Computed values

We ran HSE on rhombohedral ZnMgSiGeO6 (R3, rhombohedral) (+1.5% isotropic strain within the (0001) plane) and found that its calculated bandgap energy is 4.97 eV.
We ran DFT-LDA on monoclinic V2ZnCdO7 (C2, monoclinic) (+1.5% isotropic strain within the (001) plane) and found that its calculated bandgap energy is 2.29 eV.
We ran GGA-PBEsol on orthorhombic NiIrTi2Si2 (Pmn21, orthorhombic) (-1.5% isotropic strain within the (100) plane) and found that its calculated bandgap energy is 0.00 eV.
When rhombohedral CaB2SnO6 (R-3, rhombohedral) is calculated with GW (G0W0@PBE), the calculated bandgap energy is 5.96 eV.